Simulation summary

| Compound | Case | Functional | Remark | Result |
|---|---|---|---|---|
| reaction Ir(MeCp)(cod)* → Ir(cod)* + (MeCp)* on Ir(211) precovered with 7.7 NH per nm² | 1.82 nm² cell, cod: 1,5-cyclooctadiene | optB88-vdW//rev-vdW-DF2 | the same calculation in rev-vdW-DF2 missed its lab check on clean surfaces' barriers; any barrier to entering the layer is left out | TS energy vs. gas-phase reactant -0.13 eV |
| the reaction Rh(cod)(Cp)* → Rh(cod)* + (Cp)* on Rh(111) precovered with 1.3 (Cp) per nm² | 1.57 nm² cell, cod: 1,5-cyclooctadiene | RPBE//rev-vdW-DF2 | the path may rise further; any barrier to entering the layer is left out; only an estimate, as no saddle converged | TS energy vs. gas-phase reactant 1.15 eV |
| dissociation of adsorbed CH3CH2I into adsorbed CH2CH2I and H on O-precovered Mo(110) (10.7 O atoms per nm²) | simulation cell of 1.12 nm² in the surface plane | optB88-vdW//rev-vdW-DF2 | the same calculation in rev-vdW-DF2 missed its lab check on clean surfaces' barriers; the layer has a lower arrangement that the search missed; the barrier may be too high, as the path starts above the reactants' lowest state; the layer rearranges into a higher form than its reference, and a lower one may exist; any barrier to entering the layer is left out; further bonds break past the saddle | TS energy vs. gas-phase reactant 0.00 eV |
| reaction Mo((CH3)3CN)2(N(CH3)2)2* → Mo((CH3)3CN)(N(CH3)2)2* + (CH3)3CN* on Si-terminated tetragonal MoSi2(112) precovered with 4.8 Cl per nm² | simulation cell of 1.65 nm² in the surface plane | RPBE//rev-vdW-DF2 | the surface itself rearranges; the layer rearranges into a higher form than its reference, and a lower one may exist; only an estimate, as no saddle converged | TS energy vs. gas-phase reactant 5.98 eV |
| dissociation of adsorbed CH3CH2OH into adsorbed CH3CHOH and H on F-precovered Ru(0001) (11.8 F atoms per nm²) | simulation cell of 1.02 nm² in the surface plane | optB88-vdW//rev-vdW-DF2 | the same calculation in rev-vdW-DF2 missed its lab check on clean surfaces' barriers; any barrier to entering the layer is left out | TS energy vs. gas-phase reactant 0.27 eV |
| reaction Cu(P(CH3)3)(Cp)* → Cu(P(CH3)3)* + (Cp)* on Al-terminated θ-CuAl2(001) precovered with 6.0 C2H5 per nm² | simulation cell of 1.83 nm² in the surface plane | r2SCAN+rVV10//rev-vdW-DF2 | the same calculation in rev-vdW-DF2 missed its lab check on clean surfaces' barriers; the saddle has no imaginary mode on a rigid slab; the surface itself rearranges; the layer rearranges into a higher form than its reference, and a lower one may exist; the search may have missed a lower arrangement of the layer; getting through the layer probably has a higher barrier | TS energy vs. gas-phase reactant 1.05 eV |
| the reaction Al(C2H5)3* → Al(C2H5)2* + C2H5* on Al-terminated Al3Ti(110) precovered with 5.0 C2H5 per nm² | 1.4 nm² cell | rev-vdW-DF2 | this method missed its lab check on clean surfaces' barriers; the layer rearranges into a higher form than its reference, and a lower one may exist; further bonds break past the saddle | TS energy vs. gas-phase reactant 0.67 eV |
| SiH3Cl* → SiH3* + Cl* on NbSi2(10-12), Si-terminated, 7.8 CH3O nm⁻² precoverage | simulation cell of 1.53 nm² in the surface plane | rev-vdW-DF2 | this method missed its lab check on clean surfaces' barriers; the saddle has no imaginary mode on a rigid slab; the surface itself rearranges; the layer rearranges into a higher form than its reference, and a lower one may exist; the barrier may be too low, as DFT didn't follow the whole path | TS energy vs. gas-phase reactant 1.56 eV |
| reaction Al(CH3CH(CH2)CH3)3* → Al(CH3CH(CH2)CH3)2* + CH3CH(CH2)CH3* on Al-terminated RuAl(100) precovered with 1.2 dmbd per nm² | 1.61 nm² cell, dmbd: 2,3-dimethylbutadiene | optB88-vdW//rev-vdW-DF2 | the same calculation in rev-vdW-DF2 missed its lab check on clean surfaces' barriers; any barrier to entering the layer is left out | TS energy vs. gas-phase reactant -0.16 eV |
| reaction Ni(EtCp)2* → Ni(EtCp)* + (EtCp)* on Ni/Si-terminated NiSi(111) precovered with 5.2 Cl per nm² | simulation cell of 1.54 nm² in the surface plane | optB88-vdW//rev-vdW-DF2 | the same calculation in rev-vdW-DF2 missed its lab check on clean surfaces' barriers; the layer rearranges into a higher form than its reference, and a lower one may exist; the search may have missed a lower arrangement of the layer; a lower path may have been missed; any barrier to entering the layer is left out; DFT didn't follow the whole path; the saddle is mainly another motion than the bond's breaking | TS energy vs. gas-phase reactant -0.44 eV |
| SiHCl3(ads) → SiCl3(ads) + H(ads) on acac-precovered (2.6 nm⁻²) Co/Si-terminated CoSi(100) | 1.56 nm² cell, acac: acetylacetonate | RPBE//rev-vdW-DF2 | a lower path may have been missed; DFT didn't follow the whole path | TS energy vs. gas-phase reactant 1.60 eV |
| reaction AlCpI2* → AlCpI* + I* on Al/Cu-terminated η2-CuAl(001) (axes b < c < a) | - | r2SCAN+rVV10//rev-vdW-DF2 | the same calculation in rev-vdW-DF2 missed its lab check; the barrier may be too low, as DFT didn't follow the whole path | TS energy vs. gas-phase reactant -2.25 eV |
| bond cleavage in SiH4* giving SiH3* + H* on Si-terminated C54-TiSi2(111) after preadsorption of 15.4 F atoms nm⁻² | simulation cell of 1.36 nm² in the surface plane | rev-vdW-DF2 | this method missed its lab check on clean surfaces' barriers; the layer has a lower arrangement that the search missed; the surface itself rearranges; counts from the reactant's rearranged layer; may include a further rebuilding of the surface; the barrier may be too low, as DFT didn't follow the whole path | TS energy vs. gas-phase reactant 1.09 eV |
| reaction SiH2I2* → SiH2I* + I* on Si-terminated IrSi(011) (axes b < a < c) precovered with 2.5 CH2CHCH2 per nm² | simulation cell of 1.57 nm² in the surface plane | RPBE//rev-vdW-DF2 | any barrier to entering the layer is left out; the saddle is mainly another motion than the bond's breaking | TS energy vs. gas-phase reactant 2.03 eV |
| AlH(CH3)2(ads) → Al(CH3)2(ads) + H(ads) on acac-precovered (2.4 nm⁻²) Al/Ni-terminated NiAl(110) | 1.64 nm² cell, acac: acetylacetonate | rev-vdW-DF2 | this method missed its lab check on clean surfaces' barriers | TS energy vs. gas-phase reactant -1.58 eV |
| the reaction SiH2Cl2* → SiHCl2* + H* on Si-terminated NiSi2(111) precovered with 15.6 Si per nm² | 1.15 nm² cell | RPBE//rev-vdW-DF2 | - | TS energy vs. gas-phase reactant 1.16 eV; E_TS(covered) − E_TS(clean), both relative to the gas phase 0.38 eV |
| CoH(PF3)4(ads) → Co(PF3)4(ads) + H(ads) on CoSi2(111) (Si termination, Co precoverage 6.1 nm⁻²) | simulation cell of 1.49 nm² in the surface plane | rev-vdW-DF2 | this method missed its lab check on clean surfaces' barriers; the barrier may be far too high, as the path may not begin at the reactant's lowest pose; the program warned about an electronic state; only an estimate, as no saddle converged | TS energy vs. gas-phase reactant -0.71 eV |
| surface reaction O2(ads) → 2 O(ads) on O-precovered tetragonal WSi2(112) (Si termination, 12.9 O/nm²) | simulation cell of 1.24 nm² in the surface plane | rev-vdW-DF2 | this method missed its lab check on clean surfaces' barriers; the surface itself rearranges; the layer rearranges into a higher form than its reference, and a lower one may exist; may include a further rebuilding of the surface; any barrier to entering the layer is left out | TS energy vs. gas-phase reactant -2.22 eV |
| reaction HF* → F* + H* on Si-terminated PtSi(011) (axes b < a < c) precovered with 5.7 F per nm² | simulation cell of 1.58 nm² in the surface plane | optB88-vdW//rev-vdW-DF2 | the same calculation in rev-vdW-DF2 missed its lab check on clean surfaces' barriers; the surface itself rearranges; counts from the reactant's rearranged layer; the top may be too high, as its layer is in a higher form than the reactant's | TS energy vs. gas-phase reactant 0.86 eV; E_TS(covered) − E_TS(clean), both relative to the gas phase 0.79 eV |
| the reaction SiH3N(CH3)2* → SiH2N(CH3)2* + H* on Si-terminated MnP-type RhSi(011) (axes b < a < c) precovered with 10.1 F per nm² | 1.58 nm² cell | r2SCAN+rVV10//rev-vdW-DF2 | the same calculation in rev-vdW-DF2 missed its lab check on clean surfaces' barriers; the layer has a lower arrangement that the search missed; the surface itself rearranges; counts from the reactant's rearranged layer; may include a further rebuilding of the surface; any barrier to entering the layer is left out | TS energy vs. gas-phase reactant -0.83 eV |
| the reaction SiH3CH3* → SiH2CH3* + H* on Ru/Si-terminated CsCl-type RuSi(110) precovered with 13.4 O per nm² | 0.97 nm² cell | rev-vdW-DF2 | this method missed its lab check on clean surfaces' barriers; the layer has a lower arrangement that the search missed; the surface itself rearranges; counts from the reactant's rearranged layer; the top may be too high, as its layer is in a higher form than the reactant's; may include a further rebuilding of the surface; the barrier may be too low, as DFT didn't follow the whole path | TS energy vs. gas-phase reactant 1.11 eV |
| splitting of surface-bound RhCl(CO)2 into surface-bound Rh(CO)2 and Cl on the Al/Rh-terminated (110) face of RhAl already carrying 15.8 adsorbed rhodium atoms per square nanometer | simulation cell of 1.01 nm² in the surface plane | optB88-vdW//rev-vdW-DF2 | the same calculation in rev-vdW-DF2 missed its lab check on clean surfaces' barriers | TS energy vs. gas-phase reactant -3.89 eV |
| surface reaction SiCl2I2(ads) → SiClI2(ads) + Cl(ads) on ScSi(010) with mixed Sc/Si termination (c < a < b) | - | RPBE//rev-vdW-DF2 | a lower path, on which other bonds change too, may exist; it probably has a faster way to split; only an estimate, as no saddle converged; a reactant or product has no intact minimum | TS energy vs. gas-phase reactant -0.26 eV |
| SiH2Cl2(ads) → SiHCl2(ads) + H(ads) on Mo3Si(110) (Si termination, I precoverage 5.9 nm⁻²) | simulation cell of 1.35 nm² in the surface plane | optB88-vdW//rev-vdW-DF2 | the same calculation in rev-vdW-DF2 missed its lab check on clean surfaces' barriers; any barrier to entering the layer is left out | TS energy vs. gas-phase reactant 0.83 eV |